Calculated properties

formula	space group	system	theory	remark	result	experimental value
tetragonal Hf2NiTi	P4mm, tetragonal	-	GGA-PBEsol	-	calculated density 11.26 g/cm3; avg. NN distance rNN 2.711 Å; lattice parameter a 3.076 Å; c-axis length 7.226 Å; ⟨d⟩ from the Hf site to its 13 NNs 3.017 Å	-
monoclinic ordered NaLaSe0.5S1.5	Cm, monoclinic	-	r²SCAN	-	calculated density 3.937 g/cm3; avg. NN distance rNN 2.933 Å; lattice parameter a 13.61 Å; cell parameter along the b axis 4.260 Å; c-axis length 7.382 Å; ∠(a, c) of the conventional cell 100.4 °	-
monoclinic Hg2Mg3S4Se2Zn	Pm, monoclinic	-	HSE	-	calculated density 4.685 g/cm3; avg. NN distance rNN 2.480 Å; lattice parameter a 7.110 Å; cell parameter along the b axis 4.100 Å; c-axis length 10.31 Å; ∠(a, c) of the conventional cell 103.3 °	-
SrAlN	P4/nmm	-	r²SCAN	-	calculated density 3.804 g/cm3; avg. NN distance rNN 2.078 Å; lattice parameter a 3.781 Å; c-axis length 7.855 Å; average distance from the Al site to the atoms in its nearest-neighbour shell 1.796 Å	-
cubic K3Se4V	I-43m, cubic	-	HSE	-	calculated density 3.143 g/cm3; avg. NN distance rNN 2.648 Å; lattice parameter a 7.998 Å; ⟨d⟩ from the K site to its 4 NNs 3.265 Å	-
rhombohedral Al2LiNbO6	R3, rhombohedral	-	r²SCAN	-	calculated density 4.388 g/cm3; avg. NN distance rNN 1.893 Å; lattice parameter a 4.965 Å; c-axis length 13.29 Å; ⟨d⟩ from the Al site to its 6 NNs 1.923 Å	-
pyrite-type O2Si	-	-	r²SCAN	-	calculated density 4.550 g/cm3; avg. NN distance rNN 1.816 Å; lattice parameter a 4.443 Å; ⟨d⟩ from the Si site to its 6 NNs 1.816 Å	O2Si (hexagonal quartz-like): density = 2.65 g/cm³
trigonal Mo2W7	P-3m1, trigonal	-	r²SCAN	-	calculated density 17.21 g/cm3; avg. NN distance rNN 2.735 Å; lattice parameter a 4.481 Å; c-axis length 8.206 Å; ⟨d⟩ from the Mo site to its 14 NNs 2.923 Å	-
tetragonal AuLa2LiO2Se2	P-4m2, tetragonal	-	r²SCAN	-	calculated density 7.199 g/cm3; avg. NN distance rNN 2.525 Å; lattice parameter a 4.124 Å; c-axis length 9.110 Å; ⟨d⟩ from the Au site to its 4 NNs 2.661 Å	-
tetragonal Au2CuMo	P4/mmm, tetragonal	-	r²SCAN	-	calculated density 14.97 g/cm3; avg. NN distance rNN 2.733 Å; lattice parameter a 2.791 Å; c-axis length 7.878 Å; ⟨d⟩ from the Mo site to its 12 NNs 2.841 Å	-
rhombohedral ordered Hg0.25Mg0.75Te0.25Se0.75	R3m, rhombohedral	-	r²SCAN	-	calculated density 4.610 g/cm3; avg. NN distance rNN 2.625 Å; lattice parameter a 8.675 Å; c-axis length 10.58 Å; Se–neighbour distance averaged over the 4 closest atoms 2.621 Å; Te–neighbour distance averaged over the 4 closest atoms 2.758 Å	-
cubic Ir3Ni	Pm-3m, cubic	-	r²SCAN	-	calculated density 19.50 g/cm3; avg. NN distance rNN 2.674 Å; lattice parameter a 3.782 Å; ⟨d⟩ from the Ir site to its 12 NNs 2.674 Å	-
monoclinic BLiO2	C2/c, monoclinic	-	HSE06+D3	-	calculated density 2.156 g/cm3; avg. NN distance rNN 1.564 Å; lattice parameter a 5.522 Å; cell parameter along the b axis 7.913 Å; c-axis length 4.001 Å; ∠(a, c) of the conventional cell 118.8 °	BLiO2 (P21/c): density = 2.18 g/cm³
Sn3TeS2Se3	P3m1	-	r2SCAN+D3(BJ)	-	calculated density 5.539 g/cm3; avg. NN distance rNN 2.696 Å; lattice parameter a 3.807 Å; c-axis length 18.75 Å; ⟨d⟩ from the Sn site to its 6 NNs 2.708 Å	-
cubic Al2BIr6	Fm-3m, cubic	-	r²SCAN	-	calculated density 16.61 g/cm3; avg. NN distance rNN 2.200 Å; lattice parameter a 7.869 Å; average distance from the Ir site to the atoms in its nearest-neighbour shell 2.034 Å	-
cubic ordered RbMg0.5Cd0.5F3	Fm-3m, cubic	+2.25% biaxial strain in the (001) plane	r²SCAN	-	calculated density 4.502 g/cm3; avg. NN distance rNN 2.230 Å; minimum first-shell coordination distance d_min of F 1.975 Å; longest F–X distance (X = first-shell neighbor) 2.276 Å; lattice strain perpendicular to the (001) planes -1.325 %	-
Ti2CuAg3	P-6m2	-	r²SCAN	-	calculated density 8.369 g/cm3; avg. NN distance rNN 2.604 Å; lattice parameter a 4.558 Å; c-axis length 5.326 Å; Cu–neighbour distance averaged over the 11 closest atoms 2.797 Å; Ag–neighbour distance averaged over the 11 closest atoms 2.815 Å	-
hexagonal Cl2IRb	P63/mmc, hexagonal	-	HSE	-	calculated density 2.452 g/cm3; avg. NN distance rNN 2.754 Å; lattice parameter a 5.338 Å; c-axis length 15.55 Å; ⟨d⟩ from the Rb site to its 6 NNs 3.358 Å	-
rhombohedral IKO6Sr2	R-3, rhombohedral	+1.5% biaxial strain in the (11-20) plane	r²SCAN	doubtful: the cells may differ in a second way, such as a distortion that only some of them made, so their differences needn't come from the stated change	calculated density 4.667 g/cm3; avg. NN distance rNN 2.071 Å; minimum first-shell coordination distance d_min of K 2.494 Å; longest K–X distance (X = first-shell neighbor) 2.681 Å; lattice strain perpendicular to the (11-20) planes -2.051 %	-
trigonal C3GeSi2	P3m1, trigonal	-	r²SCAN	-	calculated density 4.204 g/cm3; avg. NN distance rNN 1.902 Å; lattice parameter a 3.128 Å; c-axis length 15.37 Å; ⟨d⟩ from the Ge site to its 4 NNs 1.945 Å	-
Li2HgI4	P-42m	-	GGA-PBEsol	-	calculated density 4.860 g/cm3; avg. NN distance rNN 2.748 Å; lattice parameter a 6.314 Å; c-axis length 6.188 Å; ⟨d⟩ from the Li site to its 4 NNs 2.736 Å	-
monoclinic Au2SeTe2	C2/m, monoclinic	-	GGA-PBEsol	-	calculated density 10.51 g/cm3; avg. NN distance rNN 2.763 Å; lattice parameter a 7.018 Å; cell parameter along the b axis 4.044 Å; c-axis length 8.429 Å; ∠(a, c) of the conventional cell 105.9 °	-
V2CAl	R-3m	-	r²SCAN	-	calculated density 4.845 g/cm3; avg. NN distance rNN 2.198 Å; lattice parameter a 2.894 Å; c-axis length 19.98 Å; ⟨d⟩ from the Al site to its 12 NNs 2.838 Å	V2CAl (P63/mmc): density = 4.81 g/cm³ (polycrystal)
tetragonal LaMg6Ti	P4/mmm, tetragonal	-	r²SCAN	not the ground state	calculated density 2.904 g/cm3; avg. NN distance rNN 3.080 Å; lattice parameter a 5.122 Å; c-axis length 7.249 Å; ⟨d⟩ from the Ti site to its 8 NNs 3.018 Å	-